First-principles data

1. gaseous AlMe2(iPr-amd), name: (N,N'-diisopropylacetamidinato)dimethylaluminium: ωB97M-V//ωB97X-D3(BJ) nitrogen 2p content of the orbital vacated by vertical electron removal 86 %, carbon 2p content of the orbital vacated by vertical electron removal 8 %, RMS radius of the orbital vacated by vertical ionization 1.9 Å